Calculated properties

DFT-r2SCAN predicts that a neutral O monovacancy (v(O)) in alpha-copper(II) orthovanadate [P-1] (Wyckoff 2i, x = 0.31, y = 0.64, z = 0.17, oxygen-rich growth) has a defect formation energy of 2.77 eV.
DFT-HSE06 predicts that a Gd dopant on a Zn site (Gd(Zn)) in chalcopyrite zinc tin nitride [I-42d] (remark: 4f levels left out) has a trap level Et − Ev (+/0) of 1.17 eV and a trap depth Ec − Et (+/0) of 0.00 eV.
DFT-r2SCAN predicts that a (100) slab of titanium silicide Ti₅Si₄ [Pnma] (Si termination above Ti₃Si₂) has a specific surface energy of 2.30 J m⁻².
DFT-HSE06 gives Nb on Th's site in ThNBr [P4/nmm] a trap level Et − Ev (+/0) of 1.71 eV, a trap depth Ec − Et (+/0) of 1.92 eV, a trap level Et − Ev (0/-) of 3.29 eV and a trap depth Ec − Et (0/-) of 0.34 eV.
DFT-HSE06 predicts that ordered Ge₀.₂₅Si₀.₇₅ (101) [P-4m2] (GeSi termination above 2 Si, from the bulk band edges) has a conduction band minimum below the vacuum level of 4.45 eV.
DFT-r2SCAN predicts that the titanium niobium oxide Ti₅NbO₁₂ [C2/m] has a heat of formation of -3.23 eV/atom.
r²SCAN with HSE06 band edges gives P vacancy in FePS [P21/c] (remark: further charges may be stable) a trap level Et − Ev (0/-) of 0.67 eV and a trap depth Ec − Et (0/-) of 0.53 eV.
DFT-r2SCAN gives the (100) surface of Zn2PN3 [Cmc21] (ending in Zn over N) a calculated electronic band gap of the surface of 2.97 eV.